DFT results

Compound & Symmetry & Case & Method & min. optical phonon freq. at Γ (imag. as negative) [cm-1] & Average high-frequency dielectric constant & Orientationally averaged refractive index in the long-wavelength limit \\
\hline
Ga$_4$AlP$_3$As$_2$ & R3m & (10$\bar{1}$0) plane strained biaxially by -1.5% & DFT-r2SCAN & 48.91 & 9.480 & 3.079 \\